compound	space group	functional	result
Cs$_4$(HSeO$_4$)$_2$(H$_3$AsO$_4$)(SeO$_4$)	P2$_1$, monoclinic	hybrid DFT (HSE06)	theoretical smallest direct band-gap energy E$_g$,dir 5.85 eV; theoretical E$_g$^SOC 5.85 eV
K$_2$TlFeF$_6$	P2$_1$/c, monoclinic	r2SCAN+U	largest magnetic moment from the spin density integrated over an atomic sphere 4.09 Bohr magnetons; ΔE (lowest non-altermagnetic order minus lowest altermagnetic order) -1.2 meV per magnetic atom